First-principles data

According to DFT (r2SCAN), Li4Ru (I4/mmm) has a highest vibration at Γ, without the longitudinal shift of 533 cm⁻¹ and a lowest optical vibration of -208 cm⁻¹.